Computed values

We ran DD-PBE0 on HSE06 geometries on Os_Ga in indium gallium zinc oxide (P2/m) (Ga and Zn ordered in rows, charge +3, spin 1, about Cs symmetry, nucleus: Os with 5 O at 1.76 to 2.06 Å, part of the defect and with the most spin) (remark: transition-metal guests' couplings missed their lab check; the orbital term is left out, and may be large; the isotropic part lacks core polarization) and found that its dipolar hyperfine coupling constant T of ¹⁸⁹Os (A∥ = A_iso + 2T) is 37.4 MHz.